Simulation summary

Crystal; Symmetry; Functional; Result
Ag3Au4Zn2; C2/m; r²SCAN; states at Fermi level with spin-orbit coupling 0.24 per eV per atom
hexagonal Sn2Zn3Ir2; P6_3/mmc; r²SCAN; states at Fermi level with spin-orbit coupling 0.41 per eV per atom
Au13Al5; C2/m; r²SCAN; states at Fermi level with spin-orbit coupling 0.27 per eV per atom
monoclinic Au2Cu2Ti; C2/m; r²SCAN; states at Fermi level with spin-orbit coupling 0.47 per eV per atom
tetragonal Ga4Ta2Zr; I4/mmm; r²SCAN; states at Fermi level with spin-orbit coupling 0.19 per eV per atom
Ce3MnBi5; P63/mcm; r2SCAN+rVV10; states at Fermi level with spin-orbit coupling 0.62 per eV per atom
tetragonal Sn4CuPt3Ca2; P-4m2; r²SCAN; states at Fermi level with spin-orbit coupling 0.40 per eV per atom
hexagonal PaHI2; P6_3/mmc; r2SCAN+rVV10; states at Fermi level with spin-orbit coupling 0.06 per eV per atom
tetragonal Pd3MnCa2Sb4; P-4m2; r²SCAN; states at Fermi level with spin-orbit coupling 0.37 per eV per atom
Au5SnGe; P4/mmm; r²SCAN; states at Fermi level with spin-orbit coupling 0.34 per eV per atom
cubic Au4CaSb; F-43m; r²SCAN; states at Fermi level with spin-orbit coupling 0.42 per eV per atom
monoclinic W6V3Nb2; C2/m; r²SCAN; "states at Fermi level with spin-orbit coupling 0.61 per eV per atom; cohesive energy with spin-orbit coupling 6.60 eV/atom"
tetragonal Zn2RuHf3; P4/mmm; r²SCAN; "states at Fermi level with spin-orbit coupling 0.20 per eV per atom; cohesive energy with spin-orbit coupling 4.95 eV/atom"
orthorhombic WNb15; Cmmm; r²SCAN; "states at Fermi level with spin-orbit coupling 1.29 per eV per atom; cohesive energy with spin-orbit coupling 6.43 eV/atom"
hexagonal Cr3Bi2O8; P6_3mc; r2SCAN+U; states at Fermi level with spin-orbit coupling 0.21 per eV per atom
trigonal Tc2PbO3F6; P-3m1; r²SCAN; states at Fermi level with spin-orbit coupling 0.23 per eV per atom
trigonal Al2Pt2HfMg; P-3m1; r²SCAN; "states at Fermi level with spin-orbit coupling 0.39 per eV per atom; cohesive energy with spin-orbit coupling 5.13 eV/atom"
cubic SnFeMnNb; F-43m; r²SCAN; states at Fermi level with spin-orbit coupling 0.38 per eV per atom
monoclinic Au6PtMg2; C2/m; r²SCAN; states at Fermi level with spin-orbit coupling 0.28 per eV per atom
rhombohedral IrNi3Y2; R-3m; r²SCAN; "states at Fermi level with spin-orbit coupling 1.08 per eV per atom; cohesive energy with spin-orbit coupling 5.24 eV/atom"
Cr5Os; P4/mmm; r²SCAN; "states at Fermi level with spin-orbit coupling 0.54 per eV per atom; cohesive energy with spin-orbit coupling 4.12 eV/atom"
orthorhombic Pt5Y3; Cmcm; r²SCAN; "states at Fermi level with spin-orbit coupling 0.38 per eV per atom; cohesive energy with spin-orbit coupling 5.94 eV/atom"
tetragonal ZnTa8; I4/mmm; r²SCAN; "states at Fermi level with spin-orbit coupling 0.92 per eV per atom; cohesive energy with spin-orbit coupling 6.83 eV/atom"
monoclinic SnInPt2Sr; P2_1/m; r²SCAN; states at Fermi level with spin-orbit coupling 0.47 per eV per atom